Calculated properties

Within r²SCAN, AlNbO₅Sr (No. 15) is found to have a cell parameter a of 6.870 Å, a lattice parameter b of 9.136 Å and a unit cell dimension c of 7.434 Å.
Within r²SCAN, Cu substituting for Co (next to 4 Al and 4 Co) in Co3Al (Fm-3m) (1 in 24) is found to have a density of states within about 0.4 eV of the Fermi energy of 0.791 states/eV per atom, a spin polarization around the Fermi energy of -61.23 %, a total magnetic moment per cell of 37.37 Bohr magnetons and a maximum local spin moment of 2.056 Bohr magnetons.
When InTe (Fm-3m) is measured, a = 6.154 Å (NaCl type, metastable, retained from high pressure, X-ray powder diffraction). rock-salt indium(II) telluride was studied in r²SCAN, where its cell parameter a equals 6.231 Å.
A neutral Se-on-S antisite (site 1 of 3) in Al₂S₅SeZn₃ (No. 146) (supercell of 33 atoms) was studied in HSE06, where its theoretical largest spacing between adjacent energy levels near the Fermi level equals 3.505 eV and its theoretical electronic gap between occupied and empty levels equals 3.505 eV.
Sr4RhAg (C2/c) was studied in HSE06, where its density of states within about 0.4 eV of the Fermi energy equals 0.501 states/eV per atom.
The (110) surface of ScZrN2 (P4/mmm) (9.0 Å film) was studied in LDA (remark: doubtful: it includes the strain energy of another functional's geometry), where its γ_surf equals 1.7 J/m^2.
A neutral Pt-on-Pd antisite (site 2 of 2) in Ba₈Pd₃Pt₂ (No. 12) (supercell of 26 atoms) was studied in HSE06, where its density of states within about 0.4 eV of the Fermi energy equals 0.453 states/eV per atom.
Within PBEsol, S substituting for F (4-fold site) in Rb2KMnF6 (I4/m) (1 in 18) is found to have a ΔE_sub of 3.7 eV.
Within r2SCAN+rVV10, the (101) surface of TiNi2Si3 (I4/mmm) (7.3 Å film) is found to have a workfunction of 4.6 eV.
Within PBEsol, a neutral Hf-on-Ga antisite in ordered Hf₂In₀.₅Ga₀.₅ (No. 124) (24-atom supercell, referenced to the pure elements) is found to have an E_f of 2.0 eV.
As measured, Si2Te3 (P-31c) has a formation enthalpy of -18.6 kcal/mol, or -0.161 eV/atom (298 K). Within r²SCAN, Si₂Te₃ (silicon sesquitelluride) (No. 162) (remark: doubtful: it includes the strain energy of another functional's geometry) is found to have a formation energy per atom of 0.0 eV atom⁻¹.
The (110) surface plane of Ca₄O₅Zn (No. 79) (10.4 Å thick film) was studied in r²SCAN, where its ionization potential equals 3.7 eV.
Within r2SCAN+rVV10, the (100) surface of BaNiO2 (Cmcm) (11.3 Å film) is found to have a theoretical band gap of 0.3 eV.
Au substituting for Zn in ilmenite-type ZnGeO3 (R-3) (1 in 8) was studied in LDA (remark: doubtful), where its theoretical largest spacing between adjacent energy levels near the Fermi level equals 0.934 eV.
Within r²SCAN, the (101̄0) surface plane of RhRu₄ (No. 164) (9.3 Å thick film) is found to have an average nearest-neighbor distance ⟨dNN⟩ of 2.598 Å, a distance between the top and bottom atomic planes of the slab of 7.568 Å and a shortest interatomic distance d_min of 2.571 Å.
The (101) surface plane of IrPtZr₄ (No. 124) (4.2 Å thick film) was studied in HSE06, where its theoretical band gap equals 0.0 eV.
Within LDA, As₂Mg₂Y (No. 164) is found to have a density of states within about 0.2 eV of the Fermi energy of 0.345 states/eV per atom.
The (110) surface plane of Bi₂Ni (No. 205) (9.2 Å thick film) was studied in LDA (remark: doubtful: it includes the strain energy of another functional's geometry), where its γ_surf equals 0.7 J/m^2.
CaIn₄Rh (No. 51) was studied in PBEsol, where its density of states within about 0.4 eV of the Fermi energy equals 0.278 states/eV per atom.
Within PBEsol, PbSe₂Sn₃Te₂ (No. 42) is found to have a volume per atom of 30 A^3/atom.
Within HSE06, a Hf substitutional on Fe in rhombohedral bismuth iron oxide (No. 161) (1 of 6 replaced) (remark: doubtful: the result may owe much to the strain of another method's geometry) is found to have a theoretical largest spacing between adjacent energy levels near the Fermi level of 1.581 eV and a theoretical electronic gap between occupied and empty levels of 0.194 eV.
Within PBEsol, the (110) surface plane of HfPdTaTi (No. 99) (6.8 Å thick film) is found to have a density of states within about 0.2 eV of the Fermi energy of 1.457 states/eV per atom.
Within LDA, the (112̄0) surface plane of Mg₂Se₂Te₃Zn₃ (No. 160) (8.5 Å thick film) is found to have an ionization potential of 5.6 eV.
Ni2Rh2Pd (Immm) was studied in PBEsol, where its volume per atom equals 13 A^3/atom.